Computed values

1. F segregated to the coincidence interface between Rh(111) and N-terminated wurtzite AlN(000-1), one solute atom per 0.75 nm², matched at 4:3 surface cells, rotated by 30°, AlN strained by -0.1% and -0.1%: DFT-PBEsol (remark: the same calculation in r2SCAN missed its lab check; an idealized interface, with no sites tried inside the AlN; a lower, rearranged form isn't counted; a lower, rearranged form on a fracture surface isn't counted; includes a transfer of charge that parted faces wouldn't have) Rice-Wang change in cleavage work per impurity atom (negative when embrittling), impurity left on the AlN side of the cleaved interface -1.84 eV
2. orthorhombic NiSi [Pnma], Y-for-Ni substitution, rich limits set by the pure elements or spontaneous vacancies, ignoring other compounds: DFT-r2SCAN (remark: not checked against measurements) E_sol(Y), Ni-rich, μ_Y = E_bulk(Y) 3.46 eV, E_sol(Y), Si-rich, μ_Y = E_bulk(Y) 2.52 eV
3. gas-phase reaction HfF2(OH)2 → HfF(OH)2 + F: ωB97M(2)//PBE0-D3(BJ) (remark: not checked against measurements) enthalpy of bond dissociation at 298 K 659.5 kJ mol⁻¹
4. gas-phase DEA reaction CoCl2(NH3) + e⁻ → CoCl(NH3)⁻ + Cl: r2SCAN-D4//ωB97X-D3(BJ) (remark: not checked against measurements; a ground state's spin is unsure) thermochemical threshold at 0 K 3.24 eV